Computed values

crystal; space group; case; method; remark; result
beta-Si3N4; P63/m; O on N's site, 2c (on the threefold axis) N site, charge +1, no free-carrier scattering, 1e20 defects/cm³, averaged over directions; PBEsol (partly with r2SCAN force constants) + T-matrix and Boltzmann transport; "the same calculation in r2SCAN missed its lab check on dopants that give free carriers; this method makes the pure crystal's conductivity far too high"; lattice thermal conductivity at 300 K with defect scattering from the mass difference only 162 W m⁻¹ K⁻¹
diamond (C); -; substitutional platinum atom (Pt(C)), defect charge -1, spin moment 3 μ_B, concentration 1·10²⁰ cm⁻³, neglecting scattering by free electrons and holes; r2SCAN + T-matrix and Boltzmann transport; "this method missed its lab check on dopants that give free carriers; leaves out scattering by the defect's spin or reorientation"; "κ_L (300 K, boundary MFP 20 nm) 61.9 W m⁻¹ K⁻¹; κ_L (300 K, boundary MFP 100 nm) 167 W m⁻¹ K⁻¹; κ_L (300 K, boundary MFP 1000 nm) 312 W m⁻¹ K⁻¹"
c-BN; -; Zn dopant on a B site, 1E20 defects/cc, defect charge -1, free-carrier scattering off; r2SCAN + T-matrix and Boltzmann transport; this method missed its lab check on dopants that give free carriers; lattice thermal conductivity at 300 K with defect scattering from the mass difference only 364 W m⁻¹ K⁻¹
zinc-blende AlAs; F-43m; Sn on As's site, charge -1, no free-carrier scattering, 1e20 defects/cm³; r2SCAN + T-matrix and Boltzmann transport; "this method missed its lab check on dopants that give free carriers; the defect's scattering is probably a little low"; "κ_L (300 K, boundary MFP 20 nm) 7.18 W m⁻¹ K⁻¹; κ_L (300 K, boundary MFP 100 nm) 15.4 W m⁻¹ K⁻¹; κ_L (300 K, boundary MFP 1000 nm) 29.1 W m⁻¹ K⁻¹"
zincblende AlP; -; antimony dopant on an aluminum site (Sb(Al)), charge state +2, free-carrier scattering neglected; PBEsol (partly with r2SCAN force constants) + T-matrix and Boltzmann transport; "the same calculation in r2SCAN missed its lab check on dopants that give free carriers; the defect's scattering is probably a little low"; "k_L (300 K, defect conc. 1e17 cm⁻³) 82.3 W m⁻¹ K⁻¹; κ_L at 300 K with 1 × 10¹⁸ defects/cm³ 79.2 W m⁻¹ K⁻¹; lattice thermal conductivity at 300 K for a defect concentration of 1 × 10¹⁹ cm⁻³ 64.5 W m⁻¹ K⁻¹; phononic thermal conductivity at 300 K with 1 × 10²⁰ defects per cubic centimeter 36.2 W m⁻¹ K⁻¹; k_L (300 K, defect conc. 1e21 cm⁻³) 12.8 W m⁻¹ K⁻¹"
4H-SiC; P63mc; sulfur dopant on a carbon site (S(C)), 4H, C(h) site, neutral defects at 1×10²⁰ cm⁻³, directionally averaged; HSE06 (partly with r2SCAN force constants) + T-matrix and Boltzmann transport; "the same calculation in r2SCAN missed its lab check; from a small supercell, whose images affect the defect strongly"; "κ_L (300 K, boundary MFP 20 nm) 24.9 W m⁻¹ K⁻¹; κ_L (300 K, boundary MFP 100 nm) 54.7 W m⁻¹ K⁻¹; κ_L (300 K, boundary MFP 1000 nm) 117 W m⁻¹ K⁻¹"
ZnInGaO4; R3m; O vacancy, defects of charge +2 on oxygen sites surrounded by 1 Zn and 3 In, ordered structural model, phonon scattering by carriers ignored, mean over crystal directions; HSE06 (partly with r2SCAN force constants) + T-matrix and Boltzmann transport; "the same calculation in r2SCAN missed its lab check on dopants that give free carriers; the defect's scattering is probably a little low; the real, disordered material conducts heat much less well; a lower structure may have been missed; this charge state may not be the stable one"; "k_L (300 K, defect conc. 1e17 cm⁻³) 25.4 W m⁻¹ K⁻¹; κ_L at 300 K with 1 × 10¹⁸ defects/cm³ 25.3 W m⁻¹ K⁻¹; lattice thermal conductivity at 300 K for a defect concentration of 1 × 10¹⁹ cm⁻³ 24.7 W m⁻¹ K⁻¹; phononic thermal conductivity at 300 K with 1 × 10²⁰ defects per cubic centimeter 20.7 W m⁻¹ K⁻¹; k_L (300 K, defect conc. 1e21 cm⁻³) 11.8 W m⁻¹ K⁻¹"
MgO; -; lithium interstitial (Li(i)), charge state +1, free-carrier scattering neglected; PBEsol (partly with r2SCAN force constants) + T-matrix and Boltzmann transport; "the same calculation in r2SCAN missed its lab check on dopants that give free carriers; the defect's scattering is probably a little low"; "k_L (300 K, defect conc. 1e17 cm⁻³) 54.2 W m⁻¹ K⁻¹; κ_L at 300 K with 1 × 10¹⁸ defects/cm³ 54.0 W m⁻¹ K⁻¹; lattice thermal conductivity at 300 K for a defect concentration of 1 × 10¹⁹ cm⁻³ 52.4 W m⁻¹ K⁻¹; phononic thermal conductivity at 300 K with 1 × 10²⁰ defects per cubic centimeter 42.0 W m⁻¹ K⁻¹; k_L (300 K, defect conc. 1e21 cm⁻³) 22.0 W m⁻¹ K⁻¹"